First-principles data

We ran r²SCAN ΔSCF on r²SCAN+rVV10 geometries on a Cl atom (bonded to Sn; accepting an H bond from O; one of 4 alike) of intact adsorbed SnCl4 on hydroxylated α-Al2O3 (0001) facet with bridge-bonded OH at a surface concentration of 15.3/nm² (areal coverage of 0.73 per square nanometer) (remark: its lab check passed, but had no case like this; a bond of the surface opens) and found that its E_B(Cl 2p3/2) (adsorbate-free surface E_vac = 0, calibrated to one experimental line) is 203.44 eV. We ran PBEsol ΔSCF on r²SCAN+rVV10 geometries on a Cl atom (bonded to 3 Mo of the surface) of adsorbed atomic Cl on bare Mo(110) (coverage 0.89 per nm²) and found that its Cl 2p3/2 binding energy (referenced to the Fermi level, calibrated to one measured line) is 199.43 eV.